DFT results

| compound | space group | case | method | remark | result |
|---|---|---|---|---|---|
| pyrite PtN$_{2}$ | - | ε$_{biax}$ = +1.6% in the (001) plane | r²SCAN+D3(BJ)+SOC | - | CBM effective mass 0.40 m₀ |
| Mo$_{2}$S$_{2}$SeTe | P2$_{1}$/m | - | PET-OMat-S (machine-learned potential) | doubtful: it relaxed to a cell whose proportions differ from the given one's by over 8% | lowest zone-center optical phonon frequency (negative if imaginary) 49.58 cm-1 |
| P8TeSe11 | P1 | - | HSE06+D3(BJ) | - | calculated band gap 2.3 eV |
| NbBaF6 | Fm-3m | on the lattice of SrNbF6 | r2SCAN | - | mean NN distance 2.010 Å; mean distance between the barium site and the 6 closest atoms 2.446 Å |
| RhCu$_{5}$ intermetallic | Amm2 | - | TM | - | electronic DOS in a window of about ±0.2 eV centered on the Fermi energy 0.615 states/eV per atom |
| tin lead oxide (Sn$_{3}$Pb$_{5}$O$_{8}$) | I4mm | - | HSE06 | - | calculated smallest direct gap 1.477 eV; hole effective mass (harmonic mean over directions) 1.473 m₀; median photon energy hν for optical transitions 5.440 eV |
| Ba$_{2}$Cu$_{6}$In intermetallic | P-3m1 | lattice parameters set to Ba$_{2}$Ag$_{6}$In values | WC | - | electronic DOS in a window of about ±0.2 eV centered on the Fermi energy 0.549 states/eV per atom |
| calcium iridium silicide (Ca$_{2}$Ir$_{3}$Si) | R-3m | - | vdW-DF-cx | doubtful: it includes the strain energy of another functional's geometry | ΔH$_{f}$ -0.7 eV per atom |